Computed values

| Compound | System | Theory | Remark | Energy barrier measured from the isolated adsorbed reactants [eV] |
|---|---|---|---|---|
| reaction Rh(EtCp)(cod)* + O* → Rh(cyclo[C(CHCH3)CHCHCHCH])(cod)* + OH* on Rh(211) precovered with 7.9 O per nm² | 1.78 nm² cell, cod: 1,5-cyclooctadiene | r2SCAN+rVV10//rev-vdW-DF2 | the same calculation in rev-vdW-DF2 missed its lab check on clean surfaces' barriers; the layer rearranges into a higher form than its reference, and a lower one may exist; the slab's lower magnetic state isn't used | 1.17 |